Calculated properties

With PBEsol, we obtain for Sc2O3 (R3m) a lowest zone-center optical phonon frequency (negative if imaginary) of 137.4 cm⁻¹.